rVV10 gives NiIn₂O₄ (space group Fd-3m) a density of states within about 0.4 eV of the Fermi energy of 0.452 states/eV per atom, a spin polarisation near the Fermi level of -98.30 % and a max. atomic spin moment m_s of 1.521 Bohr magnetons.
LAK predicts that Pb₃ZrNb₂O₉ (space group P4/mmm) (-2% equibiaxial strain in (001)) has a density of states within about 0.4 eV of the Fermi energy of 0.279 states/eV per atom.
PW91 predicts that WMoZn₁₂ (space group R-3m) (-4.5% equibiaxial strain in (0001)) (remark: doubtful) has a density of states within about 0.4 eV of the Fermi energy of 0.368 states/eV per atom and a spin polarisation near the Fermi level of -5.94 %.
BLYP gives MoSi₇C₈ (space group R3m) (at 2 GPa) a density of states within about 0.4 eV of the Fermi energy of 0.142 states/eV per atom.